According to GGA-PBEsol, Ag3CaSr2(11-20) [P-3m1] (8.0 Å film) has a surface energy of 0.59 J/m2.

According to SCAN+rVV10, Ag2CaLi2As2(10-11) [R-3m] (11.2 Å film) (remark: doubtful: it includes the strain energy of another functional's geometry) has a surface energy of 1.04 J/m2.

At the r²SCAN level, Pd4PtTa2(001) [C2/m] (12.6 Å film) shows a surface energy of 2.52 J/m2.

According to PET-OMat-S (machine-learned potential), GaRhRuZr(110) [F-43m] (6.6 Å film) has a surface energy of 1.82 J/m2.

According to GGA-PBEsol, Pd3RhAs8(0001) [R-3] (6.9 Å film) (remark: doubtful: the cells may differ in a second way, such as a distortion that only some of them made, so their differences needn't come from the stated change) has a surface energy of 1.33 J/m2.

At the GGA-PBEsol level, V5Ge(010) [Cmmm] (6.1 Å film) shows a surface energy of 3.31 J/m2.

At the LDA level, Ru2Cr(001) [C2/m] (12.0 Å film) (remark: doubtful: it includes the strain energy of another functional's geometry) shows a surface energy of 3.77 J/m2.

According to LDA, the (110) surface of zircon-type ScAsO4 [I41/amd] (4.8 Å film) has a surface energy of 1.06 J/m2.

At the HSE level, Y5SiSe5(100) [C2/m] (18.2 Å film) (remark: doubtful: it includes the strain energy of another functional's geometry) shows a surface energy of 1.23 J/m2.

According to r²SCAN, the (11-20) surface of In2Ga2BAs5 [R3m] (8.0 Å film) has a surface energy of 0.40 J/m2.

According to GAM, AlZnNi4(100) [C2/m] (15.3 Å film) (remark: doubtful: it includes the strain energy of another functional's geometry) has a surface energy of 2.18 J/m2.

According to vdW-DF3-opt1, ordered Cd0.25Zn0.75Se0.5Te0.5(11-20) [R3m] (8.4 Å film) (remark: doubtful: it includes the strain energy of another functional's geometry) has a surface energy of 0.39 J/m2.